Computed values

Task: estimate the r2SCAN result for a Zn atom (neighbours O at 1.93, 1.95 and 2.10 Å; H at 1.60 Å; nearest metal Ga at 2.78 Å; 1.6 Å from the defect) at interstitial H (charge -1; as H on metal; nearest metals Zn at 1.6 Å, Ga at 2.0 Å, Zn at 2.2 Å, Zn at 2.8 Å and Ga at 2.9 Å) in amorphous phase of InGaZnO4 (3 K/ps quench) (remark: not checked against measurements; a learned potential made the glass; usually not the lowest form at this charge; without the cell's charged background, about 0.2 eV higher per unit of positive charge; with the core hole its sign may differ).
Answer: Zn 1s BE shift (initial state only) vs. mean Zn BE of the defect-free film 0.61 eV and initial-state Zn 1s core-level shift (CLS) from the same atom's binding energy in the pristine structure 0.09 eV